Computed values

Formula & Space group & System & Functional & Remark & Result \\
\hline
orthorhombic In$_4$AlPAs$_4$ & Imm2 & +3% uniaxial strain along [100] & HSE06 & - & lattice constant a 4.352 Å; lattice constant b 4.223 Å; lattice constant c 29.46 Å; density 5.012 g/cm³; mean distance to the nearest neighbour 2.576 Å; shortest distance from As to its first shell of neighbours 2.495 Å \\
orthorhombic cobalt monosilicide (CoSi) & Immm & +2.25% shear strain between [010] and [001] & AM05 & - & calculated band gap 0.00 eV \\
SrCaZnN2 & I4mm & - & SevenNet-l3i5 (machine-learned potential) & - & volume 18.0 Å³/atom \\
cubic TiZrMo$_4$ & F$\bar{4}$3m & - & PBEsol & - & volume 17.1 Å³/atom \\
orthorhombic KInO$_2$ & Pna2$_1$ & - & r2SCAN & - & electron effective mass 0.37 m_e \\
cubic SiN$_2$ & Pa$\bar{3}$ & +1% uniaxial strain along [111] & N12 & - & volume 7.1 Å³/atom \\
trigonal HfZr$_4$S$_3$Se$_7$ & P3m1 & - & HSE06+D3(BJ) & - & calculated band gap 1.01 eV \\
rhombohedral zirconium disulphide (ZrS$_2$) & R$\bar{3}$m & - & HSE06+D3(BJ) & - & volume 21.9 Å³/atom \\
GaB4As3Sb2 & R3m & - & PET-OMat-S (machine-learned potential) & - & formation energy 0.22 eV/atom \\
tetragonal SrTiNiAs$_2$ & I$\bar{4}$m2 & - & PBEsol & - & formation energy -0.91 eV/atom \\
orthorhombic ZrRhPdCu & Pmmm & - & LDA & doubtful: it includes the strain energy of another functional's geometry & formation energy -0.66 eV/atom \\
orthorhombic Na$_4$AuBr$_3$ & Cmmm & - & LDA (VWN) & - & hole mass (harmonic mean over directions) 0.799 m_e \\